DFT results

The (112) surface plane of La3Pd4In7 [C2/m, monoclinic] was studied in r2SCAN+rVV10, where its work function Φ equals 3.88 eV. Within PBEsol, the (103) surface plane of Pd3Pt2 [I4/mmm, tetragonal] is found to have a work function Φ of 5.31 eV. As measured, La (α, hexagonal, P63/mmc) has a work function of 3.5 eV. Within r2SCAN, the (311) surface plane of fcc lanthanum metal is found to have a work function Φ of 2.93 eV. Within r2SCAN, the (100) surface plane of BaAs2P [C2/m, monoclinic] is found to have a work function Φ of 4.19 eV. Within r2SCAN, the (201) surface plane of ThNi2Sn2 [P4/nmm, tetragonal] (spin polarization neglected) is found to have a work function Φ of 3.87 eV. The (103) surface plane of NiAl2 [I4/mmm, tetragonal] (spin polarization neglected) was studied in r2SCAN, where its work function Φ equals 4.32 eV. The (10-13) surface of MoCoP2 [P63/mmc] (no spin) was studied in PBEsol, where its work function Φ equals 4.91 eV. Within r2SCAN, the (001) surface plane of GdFeSi [P4/nmm, tetragonal] is found to have a work function Φ of 2.60 eV.